{"formula": "indium zinc oxide (amorphous, 1 In per 3 Zn)", "case": "Zn atom (neighbours O at 1.85, 1.87 and 2.04 Å; nearest metal Zn at 2.87 Å; 2.71 Å from the defect) at an O vacancy holding one H (charge 0; as H on metal; the missing O was bonded to 4 Zn; nearest metals Zn at 1.9 Å, Zn at 2.1 Å, Zn at 2.1 Å, Zn at 2.7 Å and Zn at 3.3 Å)", "xc": "r²SCAN", "remark": "a learned potential made the glass; the structure isn't a minimum in HSE06; it may ionize in a larger cell; this form is never the stable one in HSE06", "s-orbital spin population in the atom's PAW sphere [electrons]": 0.021, "spin-up minus spin-down p occupancy of the atom's PAW sphere [electrons]": 0.033, "d-orbital spin population in the atom's PAW sphere [electrons]": 0.014}
{"formula": "clean monoclinic HfO2(-111) surface", "case": "band of the symmetric N-C stretch of CH3 bonded to N (mixed with the Si-O stretch of O bonded to two Hf and Si; the higher in wavenumber of 2 such; one mode per cell) at the reacting site after the step SiMe2(NMe2)2 → SiMe2(NMe2)* + NMe2*, 1.3 nm² cell", "xc": "r2SCAN+rVV10", "remark": "not checked against measurements; the product may have lower forms", "infrared intensity per cell for polarization perpendicular to the surface [km/mol]": 130}